DFT results

Crystal & Symmetry & Case & Functional & Remark & Result \\
\hline
antipolar orthorhombic (Pbca) Hf0.25Zr0.75O2 with Ce on 3.12% of the cation sites & - & stress-free, one quasi-random Zr24Hf7CeO64 cell & LDA & not checked against measurements & energy relative to the polar orthorhombic Pca2_1 phase -13.2 meV per formula unit \\
bare Ru(0001) slab & - & reaction Hf(NMe2)4 → C8H23HfN4* + H* (by C-H scission; Hf(NMe2)4 = tetrakis(dimethylamido)hafnium) at a full inhibitor layer of ethanol (bound by EtOH → C2H5O* + ½ H2; 5.7 per nm²), less one molecule per cell,, supercell area of 1.57 nm² & r²SCAN+rVV10 & not checked against measurements; the inhibitors move aside, over an unknown barrier & energy of the adsorbed products relative to the separated reactants -0.73 eV \\
monoclinic GaInO₄Zn & P2/m & Ga vacancy defect (v_Ga), ordered cations, spin moment of 1 μB in the -2 charge state and 0 μB in the -3 charge state & DD-r²SCAN + one-dimensional multiphonon theory with HSE06 coupling & one charge is never the lowest (negative U); the same atoms are lower as another defect; the carrier changes its orbital on the way; from an extrapolated curve; other routes probably dominate; such values missed their lab check badly, and real capture can be far faster & direct multiphonon hole capture cross-section at room temperature, charge state -3 3.1e-18 cm² \\
polar orthorhombic (Pca21) Hf0.5Zr0.5O2 with Al on 6.25% of the cation sites and W on 3.12% of the cation sites & - & stress-free, one quasi-random Zr15Hf14Al2WO64 cell & r²SCAN+rVV10 & - & volume per cation 33.17 Å^3; mean polar off-site displacement of the anion sublattice from fluorite 0.253 Å \\
amorphous In-Ga-Zn oxide (In:Ga:Zn = 4:2:3) & - & Zn atom (bonded to 4 O; 3.40 Å from the defect) at an O vacancy (charge 0; the missing O was bonded to 3 In and 1 Zn; nearest metals Zn at 1.8 Å, In at 2.1 Å, In at 2.6 Å, In at 2.7 Å and Ga at 3.1 Å) & r²SCAN & such values missed their lab check; a learned potential made the glass & ⁶⁷Zn NQCC (C_Q) 23.6 MHz; electric field gradient asymmetry parameter 0.23 \\
bare Si(001)-2×1 surface & - & reaction Si2H6(g) → Si2H5* + H* (dissociative adsorption; Si2H5 goes to the Ge atom and H to the Si atom) at neighbouring atoms of two dimers in one row (bare Si and bare Ge), surface supercell of 2.36 nm² & r²SCAN+rVV10 & not checked against measurements; a state with two lone dangling bonds may have a lower, spin-polarized form & product energy referenced to the separated reactants -2.09 eV \\
initially bare Si(100), with buckled dimers (p(2×2)), after adding 13.5 F per nm² & - & one impact of a neutral 50 eV Ar atom, incident at 75° from the normal, on a line that passes 1.42 Å from F 0.9 Å above the top and 1.69 Å from F 0.3 Å above the top, slab at 0 K, at the moment of the greatest force on the projectile & r²SCAN & not checked against measurements; one trajectory, not a mean & potential energy change ΔE_pot from the resting slab and far-off projectile 4.16 eV \\
bare NiSi (010) substrate (Pnma axes, b < a, c) & - & Cl atom (bonded to Mo, and to 2 Ni of the surface) of intact adsorbed MoCl5, coverage 0.89 × 10¹⁴ cm⁻² & r²SCAN+rVV10 & the thin slab distorts; the surface is metastable, as it has a lower form; partly dissociated, with a bond stretched by over 18%; at best metastable, as a reacted form is lower & r(Cl-Mo) 2.66 Å; shortest adsorbate–surface Cl–Ni distance 2.38 Å; maximum bond length r_max(Cl–Ni_surf) 2.61 Å; perpendicular height above the outermost heavy atom of the adsorbate-free substrate 2.0 Å \\
appearance of F⁺ from gaseous C₂F₅COF under electron impact (co-products: CF₂CF₂CFO + 2 e⁻) & - & parent molecule: pentafluoropropionyl fluoride & PBE0-D3(BJ)//ωB97X-D3(BJ) & - & thermochemical onset at 0 K 22.55 eV \\
amorphous phase of In-Ga-Zn-O with 2:1:1 cation stoichiometry & - & O atom (bonded to 3 In and 1 Ga; 3.78 Å from the defect) at an O vacancy (charge 0; the missing O was bonded to 3 In and 1 Zn; nearest metals Zn at 1.8 Å, In at 1.9 Å, In at 2.1 Å, In at 2.2 Å and In at 3.6 Å) & LAK on r²SCAN geometries & such values missed their lab check; a learned potential made the glass; includes a lasting rearrangement of the glass; the sign means little, as η is near 1 & ¹⁷O quadrupole coupling constant (C_Q) 1.91 MHz \\
YPd2Si2 & I4/mmm & - & PBEsol + Boltzmann transport & the same calculation in r2SCAN missed its lab check & a-axis phonon-limited resistivity at 373 K 27.9 μΩ·cm; phonon-limited electrical resistivity along c at 373 K 11.7 μΩ·cm; phonon-limited electrical resistivity at 373 K, averaged over directions 19.1 μΩ·cm \\
Nb & Im-3m & step along [1-11] on the (110) surface, unreconstructed, one layer high, from the vicinal (6 5 -1) surface with terraces 14.8 Å wide, mean over the Nb atoms with 10 neighbours within 3.41 Å & PBEsol & - & outward relaxation perpendicular to the vicinal surface relative to the bulk-terminated position -0.08 Å; average bond length change relative to bulk -1.1 %; εd − EF (occupied states only) -1.50 eV \\
amorphous oxide of In and Zn in the atomic ratio 1:5 & - & In atom (bonded to 5 O; 2.91 Å from the defect) at interstitial H (charge +1; as a hydroxyl; nearest metals Zn at 2.3 Å, Zn at 2.4 Å, Zn at 2.4 Å, Zn at 2.5 Å and Zn at 2.9 Å) & HSE06 on r²SCAN geometries & such values missed their lab check, which had only other elements; a learned potential made the glass; includes a lasting rearrangement of the glass; the sign means little, as η is near 1 & ¹¹⁵In C_Q -80 MHz \\
titanium-doped ZrO₂, monoclinic P21/c polymorph, 18.8% cation-site doping & - & cell and ions relaxed to zero stress, single Zr₂₆Ti₆O₆₄ SQS cell & r²SCAN & not checked against measurements & energy relative to the polar orthorhombic Pca2_1 phase -57.5 meV per formula unit \\
bilayer of a-SiO₂ on top of a-InGaZnO₄ & - & Si atom (bonded to 4 O at 1.60 to 1.62 Å; 3.8 Å into the amorphous SiO2 from the interface) in a stack & HSE06 ΔSCF & atoms' shifts narrowly missed their lab check; one small model of the interface; the frozen core made Si's shifts 12% too large in test molecules & ΔEB(Si 2p) referenced to the average line position inside the a-SiO₂ layer -0.03 eV \\
ZrO2 & Pca21 & interstitial Pt & G0W0@r²SCAN + r²SCAN relaxation energies & a lower state may be missing; the guest may have taken a host atom's site; spin-orbit coupling matters here, and is left out; less sure for a partly filled d or f shell; the carriers may be the host's own; a charge may not be stable; the host's gap may be too narrow; not converged with the cell's size; not checked against measurements & (2-/4-) defect level above the top of the valence band 5.32 eV \\